Computed values

At the LAK with a full core hole on r2SCAN geometries level, an O atom (neighbours Ga at 1.87 Å (which has 4 O), Zn at 1.96 Å (4 O), In at 2.17 Å (6 O), Zn at 2.24 Å (5 O)) in amorphous In-Ga-Zn oxide (In:Ga:Zn = 1:3:6) (defect-free, quenched sample 3, 1 eV broadening, energy scale calibrated to ZnO's measured peak) (remark: not checked against measurements; a learned potential made the glass) shows a σ_peak (O K-edge absorption, 1st of 2 peaks) of 1.14 Mb and an O K-edge XAS intensity at the top of peak 2 of 2 (as a cross section) of 0.82 Mb.